Q: What does r²SCAN give for AlSn₂NbO₆ (No. 38) (remark: doubtful)?
A: The effective mass of electrons is 0.86 m₀.

Q: What does optB88-vdW give for K2CAs2 (C2/m)?
A: The effective mass of electrons is 1.17 m₀.

Q: What does r²SCAN give for K₂MnS₂ (No. 72) (under uniaxial strain of -0.75% in the [100] direction) (remark: doubtful)?
A: The effective mass of electrons is 3.26 m₀.

Q: What does r2SCAN+D3(BJ) give for C₆F₄S₄ (No. 14)?
A: The effective mass of electrons is 1.32 m₀.

Task: estimate the HSE06+D3 result for AlGaS₂Se (No. 36) (under biaxial strain of -0.8% in the (010) plane) (remark: doubtful).
Answer: effective mass of electrons 0.50 m₀

Q: What does GLLB-SC give for V₂MoO₈ (No. 35) (under uniaxial strain of -0.75% in the [100] direction)?
A: The effective mass of electrons is 1.17 m₀.

Task: estimate the optB86b-vdW result for pyrite-type SiN₂ (+2.4% (001) biaxial strain, out-of-plane dimension fixed).
Answer: effective mass of electrons 0.63 m₀

Q: What does LDA give for ordered SnTe₀.₁₂₅S₀.₈₇₅ (No. 8)?
A: The effective mass of electrons is 0.29 m₀.

Task: estimate the HSE result for cristobalite-type GeO₂ (No. 92).
Answer: effective mass of electrons 0.44 m₀

Q: What does r²SCAN give for KSbF6 (Fm-3m)?
A: The effective mass of electrons is 1.07 m₀.

Task: estimate the HSE06+D3 result for C₂₈H₃₀O₂S₂ (No. 2) (under 4 GPa pressure).
Answer: effective mass of electrons 1.19 m₀

Q: What does rev-vdW-DF2 give for PdS6Br2 (P-1) (+1% uniaxial strain along [001])?
A: The effective mass of electrons is 1.08 m₀.

Task: estimate the r2SCAN+D3(BJ) result for C₁₄H₁₂N₂S₄ (No. 2) (under 2 GPa pressure) (remark: doubtful).
Answer: effective mass of electrons 2.17 m₀

Task: estimate the PBEsol+D3(BJ) result for CaSnO3 (R-3) (-3% biaxial strain in the (0001) plane).
Answer: effective mass of electrons 0.38 m₀

Q: What does r²SCAN give for PbZn₄Te₅ (No. 119)?
A: The effective mass of electrons is 0.30 m₀.

Task: estimate the GGA-PBEsol result for CaReF6 (R-3m) (remark: doubtful: two programs disagree under PBEsol).
Answer: effective mass of electrons 4.75 m₀